Calculated properties

compound & system & theory & remark & interlayer binding energy [meV/Å^2] & d_int (distance between the layers' facing atomic planes) [Å] \\
\hline
PtSe₂ monolayer on a polar CuBiP₂Se₆ monolayer & √3×√3-on-1×1 heterostructure, rotation angle θ = 30°, misfit strain in the polar layer, which is polarized away from the PtSe₂ on its Cu-free side & optB86b-vdW & not checked against measurements; sensitive to the choice of valence shells & 21.95 & 3.090 \\